Calculated properties

HSE06 hybrid DFT predicts that triclinic BaCu2Sb2Se6(010) (space group P-1) (13.6-Å-thick slab) has an electron affinity χ of 4.56 eV.
DFT (PBEsol) gives Rh substituting for Cu in chalcopyrite CuGaSe2 (space group I-42d) (1 in 8) (remark: doubtful: the moment doesn't fit the electron count, so bands are partly filled on this k-mesh) a total spin magnetic moment of the cell of 0.737 μB and a max. atomic spin moment m_s of 0.335 μB.
HSE06 hybrid DFT gives tetragonal YSc6Se8 (space group I4/mmm) an electronic density of states near the Fermi level (within about 0.4 eV) of 0.412 states/eV per atom.
EV93 predicts that cubic Li4HfTi3Rh4Pb4 (space group P-43m) has an electron band mass of 1.16 m_e.
r2SCAN meta-GGA predicts that trigonal Rh2Pd(0001) (space group P-3m1) (6.6-Å-thick slab) has an electronic density of states near the Fermi level (within about 0.2 eV) of 2.275 states/eV per atom.
vdW-DF3-opt1 gives a substitutional Mg impurity at the Pb site (Mg_Pb) (site 1 of 2) in orthorhombic lead tetroxide (Pb3O4) (space group Pbam) (on 1 of 12 sublattice sites) a computed maximum gap around the Fermi energy of 0.741 eV and a computed energy gap between occupied and unoccupied states of 0.000 eV. As measured, undoped Pb3O4 (red lead, P42/mbc) has a band gap of 2.14 eV.
AM05 gives a neutral native Si interstitial (Si_i) in monoclinic Ge11SiC4 (space group Pm) (supercell size: 48 atoms, reference: pure elements) (remark: doubtful: it includes the strain energy of another functional's geometry) a defect formation enthalpy ΔH_f of 2.72 eV.
DD-PBE0 gives Zn substituting for Ta in beta-TaNO (space group P21/c) (1 in 8) a computed maximum gap around the Fermi energy of 1.366 eV, a computed energy gap between occupied and unoccupied states of 1.366 eV, a total spin magnetic moment of the cell of 1 μB and a max. atomic spin moment m_s of 0.281 μB. Experimentally, undoped TaNO (P21/c) has a band gap of 2.5 eV (approximate value).